Simulation summary

LAK on r2SCAN geometries predicts that Zn2SnO4 (P4122) with Sb on 12.5% of the Sn sites (1.5×10²¹ cm⁻³) (periodic array of neutral dopants, at the undoped r2SCAN lattice, no spin-orbit coupling) (remark: the same calculation in HSE06 missed its lab check) has an optical effective mass of electrons m*_opt of 0.466 m₀ and an intraband plasma frequency of 2.14 eV.